Crystal	Symmetry	Functional	Remark	Formation energy [eV per atom]
Na2YScTe4	P2/m	rSCAN	doubtful: it includes the strain energy of another functional's geometry	-1.48